DFT results

monoclinic hafnium dioxide, barium-fluorine pair (Ba_Hf–F_O), charge -3, on the O site with 3 Hf at 2.04 to 2.14 Å, atom: Ba with 8 O at 2.37 to 3.33 Å and 1 F at 2.51 Å, part of the defect by PBEsol ΔSCF on r²SCAN geometries (remark: such values missed their lab check, which had only other elements) → Ba 3d core-level binding energy shift relative to substitutional Ba on the Hf site in charge state -2 0.10 eV